{"compound": "zinc-blende GaAs", "space_group": "F-43m", "system": "Mg on Ga's site next to S on As's site, charge 0", "method": "r2SCAN", "remark": "such values missed their lab check; one k-point can split like atoms by about 0.3 eV", "initial-state chemical shift of the As 3d binding energy with respect to the defect-free host, averaged over 3 atoms located 3.2 Å from the center of the defect [eV]": -0.52, "initial-state chemical shift of the As 3d binding energy with respect to the defect-free host, averaged over 5 atoms located 4.1 Å from the center of the defect [eV]": 0.08, "initial-state chemical shift of the As 3d binding energy with respect to the defect-free host, averaged over 3 atoms located 4.9 Å from the center of the defect [eV]": 0.10}
{"compound": "tetragonal SrTiO3", "space_group": "I4/mcm", "system": "W on Ti's site, charge +1, spin 1/2, about C1 symmetry, nucleus: W with 6 O at 1.88 to 1.97 Å, part of the defect and with the most spin", "method": "r2SCAN on HSE06 geometries", "remark": "transition-metal guests' couplings missed their lab check; some of the distortion may be the host's own; the orbital term is left out, and may be large; the isotropic part lacks core polarization; in a test radical the isotropic part was over 25% off the all-electron value", "b(¹⁸³W) (hyperfine tensor with A∥ = a + 2b) [MHz]": -12.7}
{"compound": "amorphous La2Si2O7", "system": "one H2 molecule, at one cell's bottleneck, in a ring of 3 La, 1 Si and 4 O atoms, centred 1.73 Å from the nearest atom of the undisturbed glass, closest contact H to O 1.99 Å, at the transition state", "method": "r2SCAN+rVV10", "remark": "a learned potential made the glass; bonds of the glass change; a lower path may be missing", "Bader charge q_mol of the molecule [e]": -0.02, "molecular bond length [angstrom]": 0.754, "displacement of the most displaced atom of the amorphous host [angstrom]": 0.89, "strain energy E_strain of the host glass [eV]": 0.76}
{"compound": "reaction MoCp(CO)2(NO)* → Mo(cyclo[CCHCHCHCH])(CO)2(NO)* + H* on Mo(110) precovered with 11.4 O per nm²", "system": "1.75 nm² surface supercell", "method": "harmonic transition-state theory on rev-vdW-DF2", "remark": "this method missed its lab check on clean surfaces' barriers; the layer rearranges into a higher form than its reference, and a lower one may exist; the layer has a lower arrangement that the search missed; may be too fast, as any rise to the separated fragments isn't counted", "log10 of the rate constant of the forward reaction in s⁻¹ at 200 °C": -0.1, "log10 of the rate constant of the forward reaction in s⁻¹ at 300 °C": 2.2, "log10 of the rate constant of the forward reaction in s⁻¹ at 400 °C": 3.9}
{"compound": "6-fold site of α-AlF3(01-12)", "system": "ligand transfer F* + B(CH3)3 → CH3* + BF(CH3)2, which hands CH3 to a top Al atom (originally bonded to 6 F), surface unit cell of 1.92 nm²", "method": "r2SCAN+rVV10", "remark": "this method missed its lab check on barriers; a higher saddle may lie on the way; the saddle may be that of another motion", "activation energy from the adsorbed state [eV]": 0.98, "apparent activation barrier relative to the separated reactants [eV]": 0.23, "reverse barrier from the adsorbed products [eV]": 1.08}
{"compound": "ZrC", "space_group": "#225", "system": "Mo diffusing by the vacancy mechanism, Zr sublattice, paired with V_Zr, rich limits at the elemental references or the onset of spontaneous vacancy formation, other compounds not considered", "method": "RPBE on r2SCAN geometries", "remark": "the same calculation in r2SCAN missed its lab check; a lower path may be missing; diffusion in real samples may be far faster", "activation energy of diffusion with equilibrium vacancies, Zr-rich [eV]": 11.10, "activation energy of diffusion with equilibrium vacancies, C-rich [eV]": 10.22}
{"compound": "Si", "system": "complex of Zn at a substitutional site and the Co interstitial, most favourable atomic arrangement for each defect charge", "method": "r2SCAN", "remark": "the spin is unsure", "ε(-1/0) − Ev [eV]": 0.23, "dε(0/-1)/dP, referenced to the VBM [meV/GPa]": -3, "∂(E_CBM − ε(0/-1))/∂P [meV/GPa]": -15}
{"compound": "B-Nb2O5", "space_group": "#15", "system": "N interstitial", "method": "r2SCAN", "remark": "the guest may have taken a host atom's site; this charge state isn't settled", "net atomic charge of N from Bader analysis, defect charge state +5 [e]": 0.94}
{"compound": "first transition state in the aqueous cleavage of the Si-C bond of Si(OH)3-CH3 (a cluster model of a low-k organosilicate) by F⁻", "system": "4 further explicit waters, etchant at 1 mol/L, associative path; at this point: Si-F forms", "method": "B3LYP-D4/C-PCM", "silicon–carbon separation along the bond to the leaving group [angstrom]": 1.856, "imaginary frequency (absolute value) [1/cm]": 160, "interatomic distance r(Si-F) for the developing bond [angstrom]": 2.275, "angle θ between the incipient bond and the bond to the leaving group (LG) [deg]": 85}
{"compound": "free-standing (-111) slab of monoclinic (P21/c) HfO2 with 6 cation layers", "system": "2 × H2O on each surface, 2 Y replacing Hf with 1 O vacancy per 44 Å², dopants in cation layer 1", "method": "one-shot HSE06 on r2SCAN+rVV10 orbitals and geometries", "remark": "the same calculation in r2SCAN+rVV10 missed its lab check; includes a lasting rearrangement of the host", "Y segregation energy relative to the slab centre (negative if favourable) [eV per Y]": -0.945}
{"compound": "bare Ni(111) slab", "system": "surface Ni atom (bonded to 9 Ni, and to Ti of the adsorbate; level with the adsorbate-free surface's top heavy atom; one of 2 alike) beside the adsorbed product of the step Ti(NMe2)4 → Ti(NMe2)3* + NMe2*, coverage = 1.20/nm2", "method": "r2SCAN+rVV10", "remark": "the product may have lower forms", "d_min(Ni–Ni) [angstrom]": 2.41, "longest Ni–Ni bond length [angstrom]": 2.50, "distance from surface Ni to the bonded Ti atom of the adsorbate [angstrom]": 3.04}
{"compound": "β-Ga2O3", "space_group": "#12", "system": "Ca substituting for Ga, 6-fold O-coordinated Ga site, mean distance 2.00 Å, total magnetic moment 2 μB for q = +1 and 1 μB for q = 0, metastable configuration for q = 0", "method": "HISS", "remark": "this method missed its lab check", "ε(0/+1) − Ev [eV]": 1.06, "Ec − ε(0/+1) [eV]": 4.33}
{"compound": "rutile-phase GeO2 (space group P42/mnm) with 2.08% of the O atoms replaced by Cl (1.5×10²¹ cm⁻³)", "system": "non-SOC calculation, ordered array of neutral impurities, host at its undoped r2SCAN lattice constants", "method": "LAK on r2SCAN geometries", "remark": "not checked against measurements", "EV(doped) − EV(undoped) with the host cores aligned [eV]": -0.024, "Bloch character retained by the valence band edge [%]": 96, "proportion of the VBM wavefunction residing on Cl [%]": 1.7, "ΔEC on doping (host-core aligned) [eV]": -0.027, "unfolded weight at the conduction band edge Ec [%]": 98, "chlorine character of the conduction band edge [%]": 1.3}
{"compound": "the reaction Ti(CH3)Cl3* + H* → TiCl3* + CH4* on Al-terminated Al3Ti(110) precovered with 17.1 H per nm²", "system": "1.4 nm² cell", "method": "rev-vdW-DF2", "remark": "the layer rearranges into a higher form than its reference, and a lower one may exist; the search may have missed a lower arrangement of the layer", "Ti-C bond length in the transition state (breaking bond) [angstrom]": 2.26, "C-H bond length in the transition state (forming bond) [angstrom]": 1.51, "imaginary frequency of the transition state (magnitude, rigid slab) [1/cm]": 891, "net atomic Bader charges summed over the adsorbate in the transition state [e]": -1.51, "ZPE(TS) − ZPE(reactant state) [eV]": 0.02}
{"compound": "cubic Sc2O3", "space_group": "#206", "system": "Ga interstitial, lowest-energy state along the hop path", "method": "HSE06", "remark": "not checked against measurements", "lowest of the three principal elastic dipole components, charge +3, Fermi level pinned to the VBM (positive = lattice dilation) [eV]": 8.9, "elastic dipole P_mid (intermediate eigenvalue, positive for outward expansion of the crystal), charge +3, EF = VBM [eV]": 8.9, "elastic dipole tensor, max. principal value (q = +3, EF at VBM, > 0 for expansion) [eV]": 12.2}
{"compound": "hydroxylated wurtzite ZnO(0001), with 5.6 bridging OH per nm²", "system": "Cl atom (bonded to Zn of the surface) of the adsorbed product of the step O-SnCl3* + H2O → O-SnCl2(OH)* + HCl (earlier: SnCl4 binds at O-H and loses Cl as HCl), coverage 0.92 per nm²", "method": "r2SCAN on r2SCAN+rVV10 geometries", "remark": "the slab has an unscreened polarization field; the product may have lower forms", "ground-state q_Bader(Cl) [e]": -0.67, "final-state partial charge on Cl from Bader analysis, including the charge of the core hole [e]": 0.03, "extra electrons in the adsorbate's Bader volumes with the core hole relative to the ground state (overestimate of charge transfer)": 0.26}
{"compound": "amorphous TiSi2O6", "system": "reaction Si-O + NH3 → Si-NH2 + H-O of one molecule with one Si-O bond, at one 1.61 Å bond picked for a low product, with the attacked Si bonded to 4 O, and the leaving O to 1 Si and 1 Ti at an angle of 159° to the bond", "method": "r2SCAN on r2SCAN+rVV10 geometries", "remark": "barely checked against measurements; a learned potential made the glass; other bonds change too; probably about 0.2 eV too low, to judge by coupled cluster on molecules; the search is unsure in glasses with a metal; the highest of 3 saddles; includes a lasting rearrangement of the glass", "E(TS) − E(free molecule) − E(empty glass) [eV]": 0.29}
{"compound": "a-InGaZnO4 terminated by OH at an areal density of 6.9 nm⁻²", "system": "band of the Ga-O stretch of OH bonded to Ga (mixed with the Al-C stretch of CH3 bonded to Al; the higher in wavenumber of 2 such; 2 modes per cell) at the reacting site after the step O-H* + O-AlMe2* → (O)2AlMe* + CH4 (earlier: AlMe3 monomer binds at O-H and loses Me as CH4), 1.2 nm² supercell", "method": "r2SCAN+rVV10", "remark": "one small patch, and a learned potential made the glass; noisy force constants; the product may have lower forms", "Cartesian harmonic force constant k coupling the two atoms along their bond [eV/Å²]": 20.7, "share of the assigned vibration in the band [%]": 48}
{"compound": "otherwise H-terminated diamond (111) surface", "system": "reaction Cl* → Cl(g) (desorption of a radical) at a surface C atom, neighbouring C capped by H, 0.88 nm² simulation cell", "method": "HSE06-D3(BJ)//r2SCAN+rVV10", "remark": "not checked against measurements", "energy change on desorption [eV]": 3.81}
{"compound": "single Pd adatom at a triangular-microfacet step edge (B step) on the (111) face of Ir", "method": "PBEsol", "step-foot site energy referenced to the terrace [eV]": -0.784}
{"compound": "monoclinic HfO2(001) on amorphous SiO2", "system": "Si atom (bonded to 3 O at 1.66 to 1.71 Å and 1 Hf at 3.08 Å; 1.3 Å from the defect's centre; 0.7 Å into the amorphous SiO2 from the interface) at an O vacancy (charge 0; 0.6 Å into the amorphous SiO2 from the interface) in a stack", "method": "r2SCAN ΔSCF on HSE06 geometries", "remark": "atoms' shifts narrowly missed their lab check; one small model of the interface; the frozen core made Si's shifts 12% too large in test molecules", "core-level shift (CLS) of Si 2p from its mean binding energy inside the pristine (defect-free) amorphous SiO2 [eV]": -2.21}
{"compound": "a 3-atom Re cluster on bare GaN(10-10)", "system": "lowest heaped or upright form", "method": "r2SCAN+rVV10", "minimum intra-cluster Re-Re bond length [angstrom]": 2.27, "d_min to surface N [angstrom]": 2.00, "Q_Bader of the cluster [e]": 0.68, "net spin magnetisation of the cluster by Hirshfeld partitioning [μB]": 0.9, "binding energy of the cluster to the surface, relative to the free cluster in the same frozen geometry (positive if bound) [eV]": 6.92}
{"compound": "OH-functionalized amorphous Ta2O5 at 4.7 OH/nm²", "system": "etch step *Ta + *OH + HF(g) + NH3(g) → *Ta-F + H2O(g) + NH3(g) (HF turning OH into H2O, with NH3 as the proton's relay), at a site with one Ta that starts bonded to O at 1.88, O at 1.89, O at 1.90, O at 1.91 and O at 2.05 Å, 1.27 nm² cell", "method": "HSE06-D3(BJ)//r2SCAN+rVV10", "remark": "not checked against measurements; a higher saddle may lie on the way; one patch of a glass that a learned potential made; the saddle covers only a later part of the step; the surface is metastable, as it has a lower form", "energy barrier measured from the path's initial state [eV]": 0.04, "transition state energy ETS referenced to the free reactants [eV]": -1.74}
{"compound": "bare Cu(100)", "system": "ordered monolayer of the carboxylic acid C8H8O2 (R-COOH → RCOO* + ½ H2, R = benzyl), 5.26 molecules per nm², 2 per cell", "method": "BEEF-vdW on rev-vdW-DF2 geometries", "remark": "not checked against measurements", "monolayer formation energy per molecule from the uncoated substrate and the vapor (negative values favorable) [eV]": -0.55, "bare-substrate work function [eV]": 4.74}